Calculated properties

Ge5Si3 (space group P3m1), Li_i^{×} center, 32-atom cell, Ge-rich / SevenNet-l3i5 (machine-learned potential) / defect formation enthalpy ΔHf: -0.3 eV